According to PBEsol on r²SCAN+rVV10 geometries, an MFM capacitor at V = 0 (film: Pca21 Hf0.5Zr0.5O2 (001), both electrodes: TiN (111) with Ti termination) (8 cation planes thick, ordered alloy, rock-salt TiN strained to fit the film, single domain, polarization counted from cubic fluorite, with Sn in place of all the outermost cations at its top interface) (remark: not checked against measurements; an interface reacted; such voltages were far off in lab checks, mostly with the wrong sign) has a built-in voltage (top electron barrier minus bottom, at zero displacement field) of 1.53 V.